When an unsupported (10-10) nanosheet of 6 cation layers taken from the wurtzite polymorph of ZnO (P6_3mc) (2×1 cell, bare, doped with 2 N for O and 1 O vacancy per 34 Å² cell, dopants in the middle layers) is calculated with r2SCAN+rVV10 (remark: not checked against measurements), the mean number of cations bound to N is 4, the average N bond length is 1.910 Å, the mean QTAIM charge of N is -1.42 e, the shortest distance from O vacancy to N is 3.17 Å, the min. N–N pair distance is 4.52 Å and the avg. bond-vector change (far from dopants) is 0.03 Å.
When a free-standing (-111) film of 6 cation layers cut from monoclinic (P21/c) ZrO2 (with 2 H2O taken up on each face, doped with 2 N for O and 1 O vacancy per 44 Å² cell, dopants in the middle layers) is calculated with r2SCAN+rVV10 (remark: not checked against measurements), the mean number of cations bound to N is 4, the average N bond length is 2.140 Å, the mean QTAIM charge of N is -1.69 e, the shortest distance from O vacancy to N is 2.24 Å, the min. N–N pair distance is 3.71 Å and the avg. bond-vector change (far from dopants) is 0.03 Å.
When an m-Hf0.5Zr0.5O2 (001) slab in vacuum (P21/c, 6 cation layers) (Hf and Zr in alternate planes, 2×1 cell, bare, doped with 2 N for O and 1 O vacancy per 53 Å² cell, dopants in the outermost cation layer at the face with the lower vacuum level before doping) is calculated with r2SCAN+rVV10 (remark: not checked against measurements), the mean number of cations bound to N is 4, the average N bond length is 2.125 Å, the mean QTAIM charge of N is -1.62 e, the min. N–N pair distance is 4.95 Å, the nearest oxygen vacancy–nitrogen distance is 3.99 Å and the avg. bond-vector change (far from dopants) is 0.01 Å.